Crystal  Symmetry  Functional  Lowest zone-center optical phonon frequency (negative if imaginary) [1/cm]
NiAu6  R-3m  EAM (force field)  44.27